DFT results

Q: What does LAK give for Cr3Rh4 [#139] ((001) in-plane biaxial strain of -1.5%)?
A: The average DOS within approximately ±0.2 eV of the Fermi level is 0.852 states/eV per atom.